Sr<sub>4</sub>PbS<sub>5</sub> (No. 139), point defect Sb<sub>S</sub> (next to 6 Sr), 1 in 25 / DFT-LDA (remark: doubtful: it includes the strain energy of another functional's geometry) / substitution energy E<sub>sub</sub>: 4.48 eV
Ta<sub>2</sub>Cr<sub>2</sub>O<sub>11</sub> (No. 166), two-dimensional (2D) nanosheet, 2 layers / r2SCAN+rVV10 / VBM depth below vacuum: 8.71 eV
Cd<sub>4</sub>Zn<sub>4</sub>Se<sub>7</sub>Te (No. 156), point defect V<sub>Se</sub><sup>0</sup> (site 6 of 7), 48-atom cell / GAM / calculated largest eigenvalue gap in the neighborhood of the Fermi level: 0.226 eV / calculated E<sub>LUMO</sub> − E<sub>HOMO</sub>: 0.226 eV
Ti<sub>2</sub>CoGa<sub>3</sub> (No. 194), (10-10) surface, 13.0 Å film / HSE06 hybrid DFT / calculated E<sub>g</sub>: 0.00 eV